Computed values

Task: estimate the HSE06 result for tetragonal SrC2 (biaxially strained by +2.4% in the (110) plane).
Answer: ε⊥ (normal to the (110) plane) -0.901 %

Task: estimate the r²SCAN result for tetragonal Ge2Si (#141) (biaxially strained by +1% in the (110) plane).
Answer: ε⊥ (normal to the (110) plane) -0.698 %